{"compound": "GeSi5N8", "space_group": "Pm", "system": "neutral Si vacancy (site 2 of 5), 28-atom cell, from the pure elements", "method": "r2SCAN", "formation enthalpy [eV]": 12.0}
{"compound": "hexagonal InN(11-20) slab", "system": "9.0 Å thin film", "method": "PW91", "E_vac − E_CBM [eV]": 5.0, "experiment": "InN (P63mc): electron affinity = 5.8 eV (approximate value)"}